Calculated properties

rigid-ion Morse (force field) gives BaSrTi2O6 [Fm-3m] (remark: doubtful: the cell and its end members may not have kept one structure) a formation energy referenced to the Pm-3m phases of SrTiO3 and BaTiO3 of 5.880 meV/atom.